Relaxed structures from a DFT study of the aqueous oxidation of the Si-C bond of Si(OH)2F-CH2SiH3 (a cluster model of SiC or SiCO) by H2O2 with F⁻; 3 further explicit waters, its parts already together, multistep oxidation

They can include metastable forms and fragments. Learned potentials proposed many of the starting structures.

The reactants' complex (1 C, 2 F, 15 H, 7 O and 2 Si atoms, charge -1, singlet), relaxed in B3LYP-D4 in a continuum of water:
27
pbc="F F F"
O -0.158 0.787 -0.287
Si -0.525 0.214 1.205
O 0.381 -1.047 1.66
F -2.073 -0.292 1.112
C -0.424 1.576 2.437
Si -1.368 3.154 2.063
O 0.044 -0.967 -3.351
O -0.978 -0.66 -2.381
F 0.906 -2.883 0.045
O 2.578 1.023 -0.707
O 2.135 -1.516 -1.824
O -1.322 -3.011 -1.242
H -0.42 0.26 -1.094
H 0.597 -1.802 1.012
H -0.771 1.184 3.41
H 0.641 1.84 2.567
H -0.818 3.826 0.858
H -2.806 2.869 1.821
H -1.269 4.097 3.207
H 0.857 -1.151 -2.781
H -1.196 -1.559 -1.977
H 2.791 1.69 -1.376
H 1.606 1.096 -0.572
H 1.72 -2.041 -1.087
H 2.392 -0.656 -1.422
H -2.043 -3.012 -0.594
H -0.477 -3.02 -0.702

The products' complex (1 C, 2 F, 15 H, 7 O and 2 Si atoms, charge -1, singlet), relaxed in B3LYP-D4 in a continuum of water:
27
pbc="F F F"
O -0.564 -1.758 0.818
Si -0.265 -1.757 -0.77
O 1.261 -1.981 -1.218
F -1.105 -3.013 -1.333
C -2.192 0.072 -1.573
Si -3.118 0.279 0.073
O 1.123 1.657 -1.338
O -0.835 -0.407 -1.502
F 2.957 -0.184 -0.917
O 0.718 -0.049 2.321
O 0.374 2.435 1.168
O 3.353 -0.406 1.633
H -0.08 -1.095 1.408
H 1.888 1.04 -1.19
H -2.151 1.059 -2.06
H -2.778 -0.585 -2.239
H -4.355 1.038 -0.248
H -2.308 1.051 1.046
H -3.501 -1.025 0.665
H 1.97 -1.252 -1.099
H 0.553 0.855 1.957
H 1.678 -0.21 2.141
H 0.64 2.2 0.24
H -0.574 2.629 1.111
H 0.383 1.046 -1.526
H 3.251 -0.335 0.641
H 3.679 -1.304 1.792

An intermediate (1 C, 2 F, 15 H, 7 O and 2 Si atoms, charge -1, singlet), relaxed in B3LYP-D4 in a continuum of water:
27
pbc="F F F"
O -2.097 1.497 1.083
Si -0.469 1.166 0.902
O 0.147 -0.161 1.756
F -0.096 2.246 2.175
C 0.619 2.05 -0.34
Si -0.254 3.434 -1.243
O -0.907 -0.028 -0.529
O -2.102 -0.824 -0.363
F 0.335 -1.175 -2.185
O -0.873 -2.664 1.163
O 2.519 -1.444 0.846
O 1.075 -3.315 -0.733
H -2.66 0.882 0.584
H 0.4 0.06 2.666
H 1.011 1.36 -1.103
H 1.482 2.486 0.189
H -1.4 2.922 -2.039
H -0.778 4.454 -0.296
H 0.669 4.129 -2.182
H -0.197 -0.641 -1.431
H -1.769 -1.598 0.177
H -0.214 -3.037 0.536
H -0.424 -1.872 1.535
H 2.161 -2.179 0.309
H 1.717 -0.966 1.142
H 0.827 -2.649 -1.413
H 1.277 -4.134 -1.21
